DFT results

Compound	Space group	Theory	Result
Cs$_2$NbVBr$_6$	P$\bar{3}$m1	r2SCAN+rVV10	ΔH$_f$ -1.52 eV per atom
LiBO$_2$	P2$_1$/c	r2SCAN	electronic dielectric permittivity ε$_{el}$ (r2SCAN meta-GGA) 2.50
CeYCo$_6$B$_4$	P6/mmm	r2SCAN	largest site-resolved magnetic moment 0.68 Bohr magnetons; magnetization 0.06 T; unsigned degree of spin polarisation at E$_F$ 11 %; E(lowest non-FM order) − E(FM) -18 meV per magnetic atom
LuIrZnSn	F$\bar{4}$3m	r2SCAN	magnetic moment 0.00 μB/atom
Rb$_5$Pd$_2$Cl$_9$	I4/mmm	r2SCAN+rVV10	ΔH$_f$ -1.73 eV per atom
LiNi$_2$Ga	Fm$\bar{3}$m	PBE	ΔH$_f$ -0.33 eV per atom
ZrTiSb	I4/mmm	r2SCAN	largest site-resolved magnetic moment 0.12 Bohr magnetons; unsigned degree of spin polarisation at E$_F$ 14 %
KNaMoO$_4$	P3	r2SCAN	density ρ 3.23 g/cm³; formation energy with respect to competing phases 19 meV atom⁻¹; cohesive energy of the solid 4.95 eV per atom